Q: What does PET-OMAD-S (machine-learned potential) give for Cu3PSe4 in Pmn21?
A: The bulk modulus K is 74 GPa.

Q: What does DFT-r2SCAN give for Al3 Ga1 Mn1 in Imma (ferromagnetic order)?
A: The average DOS within approximately ±0.2 eV of the Fermi level is 0.374 states/eV per atom, the spin polarization ratio near the Fermi energy is -11.09 % and the max. atomic spin moment ms is 2.139 μ_B.